Calculated properties

- AgCu<sub>2</sub>Al(100) slab in Pmmn, t<sub>film</sub> = 12.9 Å: r2SCAN work function 4.8 eV
- Rb<sub>2</sub>TlBr<sub>3</sub>(010) slab in Immm, t<sub>film</sub> = 10.1 Å: HSE12 theoretical VBM–CBM gap 5.0 eV
- SrPd₃CuB in P6/mmm, neutral Vac(Cu) defect, relative to the pure elements, supercell of 36 atoms: PBEsol E<sub>form</sub> 1.0 eV
- YAuCuSi2, (100) film, about 10 Å thick, with Cd for the outermost Au: HISS near-Fermi-level density of states (DOS, window half-width ≈ 0.2 eV) 0.365 states/eV per atom
- Y<sub>3</sub>Rh<sub>2</sub>PdIn<sub>3</sub>(10-10) slab in P-62m, t<sub>film</sub> = 12.9 Å: PBEsol work function 3.4 eV
- Sn3AsTe2 in I4/mmm: LDA heat of formation -0.1 eV per atom
- AgCu2AlS4 in I-42m, Ni substituting for Al, 1 in 4: PET-OMat-S (machine-learned potential) substitution energy E<sub>sub</sub> 2.0 eV
- MgY<sub>3</sub>Ir<sub>2</sub>RhZn<sub>2</sub>(010) slab in Amm2, t<sub>film</sub> = 6.2 Å: PBEsol surface energy γ 1.6 J/m2